Simulation summary

formula  case  theory  remark  result
interstitial H in the Si3N4/Si(001) interface region  0.5 Å from interface 1 into the Si, q = +1: bonded to 1 N, q = -1: bonded to 2 Si  TASK  one site in one model; the H stays a proton, with its electrons on the stack's own atoms; the same calculation in HSE06 missed its lab check  effective correlation energy U (charge 0) -1.03 eV
extra carbon atom in an interstitial position near the SiO2/SiC(11-20) boundary (4H polytype)  0.8 Å into the amorphous SiO2 from interface 1, bonded to 1 C + 1 O at charge +2, bonded to 1 C + 1 O + 1 Si at charge 0  TASK  one site in one model; the same calculation in HSE06 missed its lab check  effective correlation energy U (charge +1) -1.44 eV